DFT results

amorphous InGaZnO_x (In/Ga/Zn molar ratio 1/2/1), random atom, free of defects by LAK ΔSCF on r²SCAN geometries (remark: not checked against measurements; a learned potential made the glass) → mean core-level binding-energy shift ΔE_B of O 1s (7 sites bonded to 2 In and 1 Ga, zero at the O average of the defect-free film) -0.37 eV, mean O 1s core-level binding-energy shift over the 6 sites bonded to 2 In, 1 Ga and 1 Zn (relative to the O mean in the defect-free film) -0.19 eV, mean core-level binding-energy shift ΔE_B of O 1s (14 sites bonded to 1 In and 2 Ga, zero at the O average of the defect-free film) 0.05 eV, mean O 1s core-level binding-energy shift over the 4 sites bonded to 1 In, 2 Ga and 1 Zn (relative to the O mean in the defect-free film) 0.34 eV, mean O 1s core-level binding-energy shift over the 8 sites bonded to 1 In, 1 Ga and 1 Zn (relative to the O mean in the defect-free film) -0.22 eV, mean O 1s core-level binding-energy shift over the 4 sites bonded to 1 In, 1 Ga and 2 Zn (relative to the O mean in the defect-free film) -0.05 eV
amorphous InGaZnO_x (In/Ga/Zn molar ratio 5/1/3), O atom (neighbours Ga at 1.81 Å (which has 3 O), Zn at 1.97 Å (4 O), In at 2.09 Å (6 O); 1.98 Å from the defect) at an O vacancy holding one H (charge -1; as H on metal; the missing O was bonded to 1 In, 1 Ga and 1 Zn; nearest metals Zn at 1.5 Å, In at 2.1 Å, Ga at 2.5 Å, Zn at 3.3 Å and Zn at 3.4 Å) by LAK ΔSCF on r²SCAN geometries (remark: not checked against measurements; a learned potential made the glass; it may ionize in a larger cell; metals trap two of the electrons, and in HSE06 such forms are almost never as stable as charge +1; without the cell's charged background, about 0.2 eV higher per unit of positive charge) → O 1s core-level shift (CLS) from the mean O binding energy in the pristine film -0.96 eV